Calculated properties

the RPA on formation and cohesion (on PBEsol's orbitals) predicts that AuBe (Pm-3m) has a compound formation energy from RPA total energies of -0.11 eV per atom and a RPA atomization energy per atom of 3.31 eV per atom.